Calculated properties

compound  symmetry  case  functional  result  observed
PbCs₂SF₂  Pmn2₁, orthorhombic  -  r2SCAN meta-GGA  density 5.47 g/cm³; cohesive energy 3.59 eV/atom  -
SnHgNa₂S₄  I4̄, tetragonal  -  r2SCAN+rVV10  density 3.92 g/cm³; energy above competing phases 63 meV/atom; cohesive energy 3.13 eV/atom  -
MgTl₂S₂  P3̄m1, trigonal  -  r2SCAN meta-GGA  density 6.43 g/cm³; energy above competing phases 30 meV/atom; cohesive energy 3.26 eV/atom  -
SnH2·NH3·H2O  P21  -  r2SCAN+rVV10  density 2.44 g/cm³; energy above competing phases 83 meV/atom; cohesive energy 3.14 eV/atom  -
TeO2  P21  no spin  r2SCAN+rVV10  density 5.80 g/cm³; cohesive energy 3.83 eV/atom  TeO2 (P41212): cohesive energy = 3.57 eV per atom (heats of formation); TeO2 (paratellurite, P41212): density = 6 g/cm³ (293 K)
TlVS3  Cmc21  -  r2SCAN+rVV10  density 5.33 g/cm³; energy above competing phases 75 meV/atom; cohesive energy 4.04 eV/atom; states at Fermi level 0.06 per eV per atom  -
Cs₂SiTe₃  C2/m, monoclinic  -  r2SCAN meta-GGA  density 4.06 g/cm³; energy above competing phases -7 meV/atom; cohesive energy 3.00 eV/atom  -
TcTiH₃  P4/nmm, tetragonal  -  r2SCAN meta-GGA  density 6.46 g/cm³; energy above competing phases 59 meV/atom; cohesive energy 3.89 eV/atom; states at Fermi level 0.40 per eV per atom  -
InPt₅As  P4/mmm, tetragonal  -  r2SCAN meta-GGA  density 16.84 g/cm³; cohesive energy 5.21 eV/atom; states at Fermi level 0.135 per eV per atom  -
AlCaGe  P6₃mc, hexagonal  -  DFT (PBEsol)  density 3.44 g/cm³; states at Fermi level 0.35 per eV per atom  -
indium(I) iodide  Immm, orthorhombic  -  r2SCAN+rVV10  density 4.97 g/cm³; energy above competing phases 101 meV/atom; cohesive energy 2.47 eV/atom  InI (Cmcm): density = 5310 kg/m³, cohesive energy = 2.35 eV per atom
Be₃Tl₂S₄  C222, orthorhombic  -  r2SCAN meta-GGA  density 5.41 g/cm³; cohesive energy 3.91 eV/atom  -